Computed values

Formula; Symmetry; Case; Functional; Result; experimental value
CuYPbS3; Pnma, No. 62; -; DFT-r2SCAN; "theoretical density 5.79 g/cm³; decomposition energy (negative if stable) -17 meV atom⁻¹; crystal binding energy relative to isolated atoms 4.59 eV/atom"; CuYPbS3 (orthorhombic): density 5.818 g/cm³ (calculated from X-ray cell)
Cu2SrGeS4; P3_221, No. 154; -; DFT-HSE06; calculated smallest direct band-gap energy Eg,dir 2.51 eV; -
alpha-SrSiO3; C2/c; against: InP; G₀W₀@r2SCAN; calculated G0W0 band gap 7.85 eV; -
PbP7; P2_1/c, No. 14; -; DFT-r2SCAN; E_form -0.05 eV/atom; -